Computed values

* initially clean Al(110) after adsorption of 26.7 O atoms per nm², removal of one surface atom as Al(g), 0.90 nm² supercell: rev-vdW-DF2//r2SCAN+rVV10 (remark: not checked against measurements; a rebuilt layer, which a real surface needn't reach; an upper bound) removal energy (at the easiest site found, with any ligands taken from the surface) 5.38 eV
* interstitial O at the asymmetric 86° grain boundary (8 -9 1 5)/(4 -3 -1 -15) in hcp Ru, site ranked 2 of 143 from the most stable by a learned potential, 0.97 solute atoms per nm²: r²SCAN shortest O-Ru distance 1.96 Å, Bader charge of the O solute -0.97 e, Voronoi volume of the O solute 10.8 Å³
* Lu-Nb co-doped m-ZrO2 (P21/c), 3.12 cat% Lu and 3.12 cat% Nb, zero external stress, random alloy modelled by one Zr30LuNbO64 SQS: r2SCAN+rVV10 (remark: not checked against measurements) shortest edge of the pseudocubic cell 5.126 Å, middle edge of the pseudocubic cell 5.232 Å, longest edge of the pseudocubic cell 5.286 Å
* MoSi2 in I4/mmm, Ru migration by the interstitial mechanism: r²SCAN (remark: not checked against measurements) migration barrier (within the (001) plane) 2.14 eV, migration barrier (in all three dimensions) 2.81 eV
* amorphous indium gallium zinc oxide with an atomic ratio of In:Ga:Zn = 2:1:1, O atom (bonded to 1 In, 1 Ga and 1 Zn; 3.72 Å from the defect) at an O vacancy (charge +2; the missing O was bonded to 2 In and 2 Zn; nearest metals Zn at 1.8 Å, Zn at 2.1 Å, In at 2.3 Å, In at 2.7 Å and Ga at 3.3 Å): r²SCAN (remark: such values missed their lab check; a learned potential made the glass; includes a lasting rearrangement of the glass) quadrupole coupling C_Q of ¹⁷O 5.06 MHz, field-gradient asymmetry η 0.48
* amorphous ternary oxide containing indium and gallium in a mole ratio of 2 to 1, O atom (bonded to 2 In and 1 Ga; 2.86 Å from the defect) at interstitial H (charge +1; as a hydroxyl; nearest metals Ga at 2.5 Å, Ga at 2.6 Å, In at 2.7 Å, In at 2.8 Å and In at 2.9 Å): r²SCAN (remark: such values missed their lab check; a learned potential made the glass) quadrupole coupling C_Q of ¹⁷O 5.30 MHz, field-gradient asymmetry η 0.59
* reaction CH3CH* → CH3C* + H* on Si-terminated ZrSi2(021) (axes c < a < b): RPBE//rev-vdW-DF2 activation barrier from the adsorbed reactant 0.85 eV
* Si–Cl bond scission in SiCl(OH)2-Cl by F⁻(aq), with 3 extra explicit water molecules and 1 M etchant, via an associative route: DLPNO-CCSD(T)/CBS//B3LYP-D4 plus ωB97M-V/SMD solvation (remark: this method missed its lab check; the change with temperature is unreliable) log10 of the Eyring rate per bond in s⁻¹ (80 °C, 1 mol/L of etchant) 5.9
* gaseous WCpH, name: (cyclopentadienyl)hydridotungsten: PBE0-D3(BJ)//ωB97X-D3(BJ) (remark: the singlet is spin-contaminated, so the true gap is probably about twice this) electronic energy of the singlet relative to the triplet 0.13 eV
* reactant complex of the gas-phase oxidative addition NbCp(CO)3 + HCl → NbHCpCl(CO)3, spin singlet: PBE0-D3(BJ)//ωB97X-D3(BJ) (remark: not checked against measurements) enthalpy at 298 K relative to the separated reactants -54.1 kJ/mol
* Br-Si(100)(2×1) with one Si-Br bond on each dimer atom, one impact of a neutral 25 eV Ar atom, incident along the normal, aimed at a point 0.1 Å from the highest atom, which is Br, on a line that passes 0.10 Å from Br 2.1 Å above the top and 0.70 Å from Si at the top, slab at 0 K, at the moment of the greatest force on the projectile: r2SCAN+rVV10 on r2SCAN geometries (remark: not checked against measurements; one trajectory, not a mean) potential energy (relative to the slab at rest and the projectile far away) 17.74 eV
* freestanding (111)-oriented monoclinic HfO2 (P21/c) thin film with a thickness of 5 cation layers, adsorbate density 4 H2O/49 Å² on each face: r2SCAN on r2SCAN+rVV10 geometries (remark: the same calculation in r2SCAN+rVV10 missed its lab check) surface energy (mean of both faces, relative to the crystal and free H2O at 0 K) -0.19 J/m2, energy change from the bare film (per H2O taken up, negative if favorable) -1.272 eV
* substitutional O at the Ni site 2.1 Å below the Al/Ni-terminated NiAl(110) surface, off-site relaxation of O: RPBE on rescaled rev-vdW-DF2 geometries (remark: the same calculation in rev-vdW-DF2 missed its lab check on pure metals; metastable, as the impurity lies lower away from the site) substitution energy (O taken from gaseous H2O minus H2, Ni returned to ferromagnetic solid Ni) 1.66 eV, segregation energy (from the like site 4.2 Å deep, negative if this site is favored) -0.05 eV
* gas-phase ion-pair formation e⁻ + AlMe2(OPh) → AlMe(OPh)⁺ (rearranged) + CH3⁻ + e⁻: ωB97M-V//ωB97X-D3(BJ) (remark: not checked against measurements) thermochemical threshold energy at 0 K 9.81 eV
* reaction NH3* + Br* → NH2* + HBr* on the Al/Sc-terminated Al3Sc(111) surface: harmonic transition-state theory on optB88-vdW//rev-vdW-DF2 (remark: the same calculation in rev-vdW-DF2 missed its lab check on barriers) log10 of the forward rate constant in s⁻¹ (200 °C, per site at unit coverages) -3.7, log10 of the forward rate constant in s⁻¹ (300 °C, per site at unit coverages) -1.0, log10 of the forward rate constant in s⁻¹ (400 °C, per site at unit coverages) 0.9, log10 of the backward rate constant in s⁻¹ (300 °C, per site at unit coverages) 10.7
* amorphous In-Ga-Zn oxide (In:Ga:Zn = 1:3:2), O atom (bonded to 1 In and 3 Zn; 2.78 Å from the defect) at interstitial H (charge +1; as a hydroxyl; nearest metals Zn at 2.4 Å, Zn at 2.5 Å, Ga at 2.6 Å, Zn at 2.7 Å and In at 2.7 Å): HSE06 on r2SCAN geometries (remark: such values missed their lab check; a learned potential made the glass) quadrupole coupling C_Q of ¹⁷O -1.13 MHz